Computed values

Task: estimate the GGA-PBEsol result for Sc2TeS (R3m) (remark: doubtful: the k-mesh, or the interpolation on it, may be too coarse).
Answer: D(E) averaged from about 0.2 eV below to about 0.2 eV above E$_F$ 0.216 states/eV per atom and Fermi velocity averaged over the Fermi surface 2.981 10⁵ m/s